A Mn-for-Sb substitution in rhombohedral SnSb<sub>2</sub>Te<sub>4</sub> (R-3m) (sublattice concentration 1/8) was studied in PBEsol+DMFT, where its largest lasting moment of a d shell in the paramagnet equals 4.753 μB and its largest instantaneous moment of a d shell equals 4.782 μB.
Within PBEsol+DMFT, orthorhombic NbFeP (Pnma) is found to have a largest lasting moment of a d shell in the paramagnet of 0.100 μB, a largest instantaneous moment of a d shell of 1.705 μB and a mass enhancement of the quasiparticles of 1.245.